Crystal & Space group & Case & Functional & Remark & Result \\
\hline
tetragonal FeSbO$_{4}$ & I4$_{1}$md, no. 109 & - & r²SCAN+U & without LO-TO splitting & highest-frequency Γ mode without LO–TO splitting 773 cm-1 \\
rhombohedral NiZr(BO$_{3}$)$_{2}$ & R$\bar{3}$, no. 148 & - & r2SCAN & - & largest atom-resolved magnetic moment 1.69 Bohr magnetons; net magnetization 0.00 T; min(E$_{non}$-FM) − E$_{FM}$ -2 meV per magnetic atom \\
orthorhombic W$_{12}$O$_{32}$N & Amm2, no. 38 & - & r2SCAN & - & mean atomic volume 13.6 Å³/atom \\
trigonal Na$_{4}$Ca$_{2}$O & P$\bar{3}$m1, no. 164 & - & r2SCAN & - & theoretical density 1.50 g/cm^3; decomposition energy (negative if stable) 124 meV per atom; cohesive energy per atom 2.41 eV per atom; DOS at E$_{F}$ 0.44 per eV per atom \\
rhombohedral OsWRe$_{2}$O$_{12}$ & R$\bar{3}$m, no. 166 & spin-orbit: if heavy & the Boltzmann equation for a metal (r²SCAN, scaled by Ziman's formula, with PBEsol's spin-orbit correction) & - & phonon-limited resistivity at 77 K from the Ziman formula (r2SCAN, including any spin-orbit correction) 1.39 uOhm cm \\
PtGa2V2Te7 & P3m1 & - & r²SCAN+D4 & - & mean atomic volume 27.0 Å³/atom \\
Mo3O3N & P63/m & - & PBEsol & - & total magnetic moment per atom 0.00 μB per atom \\
orthorhombic Sc$_{3}$HfN$_{4}$ & Cmmm, no. 65 & - & the bands' velocities (r²SCAN, with PBEsol's spin-orbit correction) & - & Drude plasma energy at the r2SCAN level, with any correction for the spin-orbit interaction 5.16 eV \\